First-principles data

bare W(110), H2 adsorbed on a full inhibitor layer of acetylacetone (enol) (bound by Hacac → C5H7O2* + ½ H2; 2.7 per nm²), 1.48 nm² cell / RPBE//r2SCAN+rVV10 (remark: r2SCAN+rVV10 missed its lab check on layers' densities and losses) / adsorption energy of the intact molecule, negative when bound 0.02 eV
amorphous SiO₂ film surface with an areal OH density of 4.1/nm², tetrakis(dimethylamido)titanium adsorbed, 1.45 nm² cell / optB88-vdW//r2SCAN+rVV10 (remark: not checked against measurements; one patch of a glass that a learned potential made; the slab has a lower form) / adsorption energy of the intact molecule, negative when bound -1.47 eV
bare Ru(0001), tetrakis(dimethylamido)hafnium adsorbed on a full inhibitor layer of butylphosphonic acid (bound by BuPO3H2 → PC4H10O3* + ½ H2; 5.7 per nm²), 1.57 nm² cell / optB88-vdW//r2SCAN+rVV10 (remark: not checked against measurements; the reference layer relaxed to a lower form) / adsorption energy of the intact molecule, negative when bound -0.85 eV
β-Si₃N₄(0001) with 6.0 OH/nm² and 6.0 NH/nm², Mo(C6H6)2 adsorbed, 1.50 nm² cell / ωB97M-V//r2SCAN+rVV10 (remark: not checked against measurements; a structure isn't fully relaxed; the slab has a lower form) / adsorption energy of the intact molecule, negative when bound -0.80 eV